Pb<sub>2</sub>ZrTiO<sub>6</sub> (space group No. 107), +2% biaxial strain parallel to (001), zero out-of-plane strain | SCAN (remark: doubtful) | CBM effective mass: 0.98 mₑ
MnCo<sub>7</sub> (space group No. 123) | DFT-PBE (remark: doubtful: it includes the strain energy of another functional's geometry) | formation energy from the elements: 0.07 eV per atom
NiVNb<sub>2</sub>O<sub>8</sub> (space group No. 8) | PBE+U | unit-cell parameter a: 9.112 Å | lattice parameter b: 6.692 Å | unit-cell parameter c: 6.118 Å | conventional unit-cell parameter β: 132.0 °
YCl (space group Pm-3m) | DFT (LDA) | average volume per atom: 19.0 Å^3/atom
Ca<sub>2</sub>AlTaO<sub>6</sub> (space group No. 123) | SevenNet-l3i5 (machine-learned potential) | formation energy from the elements: -2.99 eV per atom
Tl<sub>3</sub>AsSe<sub>3</sub> (space group No. 160) | DFT-PBEsol | calculated E<sub>g</sub>^dir: 0.286 eV [experiment: band gap 1.3 eV]
LuCl3 (space group P63/m), on the lattice of LaCl3 | DFT-PBEsol (remark: without LO-TO splitting) | highest-frequency Γ mode without LO–TO splitting: 237 cm-1
MnFePtNi (space group No. 99) | DFT-PBEsol | unit-cell parameter a: 2.678 Å | unit-cell parameter c: 7.045 Å | ρ<sub>calc</sub>: 11.98 g/cm^3 | nearest-neighbor distance averaged over all atoms: 2.535 Å
SrFI (space group No. 129) | WC | CBM effective mass: 0.37 mₑ
Sc3In2N5 (space group I4/mmm), +1.5% biaxial strain in the (001) plane | r2SCAN+D3(BJ) (remark: doubtful: the k-points may have missed a band edge, or a crossing of bands) | calculated band-gap energy: 0.74 eV
ZrSSe (space group C2/m), +0.75% uniaxial strain along [010] | PET-OMat-S+D3(BJ) (machine-learned potential) | average volume per atom: 23.3 Å^3/atom
L11 NiCu, ε_[0001] = +1.5%, uniaxial | MEAM (force field) | average volume per atom: 11.4 Å^3/atom
InGa<sub>4</sub>AlAs<sub>6</sub> (space group No. 156), ε_[0001] = -1%, uniaxial | DFT-PBEsol | average volume per atom: 23.4 Å^3/atom
chalcopyrite AgInSe<sub>2</sub> | DFT-PBE (remark: doubtful: it includes the strain energy of another functional's geometry) | formation energy from the elements: -0.41 eV per atom [experiment: formation enthalpy -241.8 kJ/mol, or -0.6265 eV/atom]
HfMoSi<sub>2</sub> (space group No. 25) | DFT (LDA) | incompressibility: 175 GPa
GaNbC<sub>2</sub> (space group No. 186), -1.5% (11-20) biaxial strain | LAK (remark: doubtful) | hole effective mass m<sub>h</sub>* harmonically averaged over directions: 0.752 mₑ